Calculated properties

crystal  symmetry  case  functional  smallest principal plasma frequency ħω_p [eV]  reflectance at 633 nm [%]  negative of the ratio of the real to the imaginary part of the permittivity at 633 nm  L* value  a* value  CIELAB b*
CHf₂In MAX phase  P6₃/mmc  wavelength: 633, thickness: 10  r²SCAN  2.05  50  0.00  75  0.00  0.00
AsGdSe  P4/nmm  wavelength: 633, thickness: 10  r²SCAN  0.56  52  0.00  66  14  13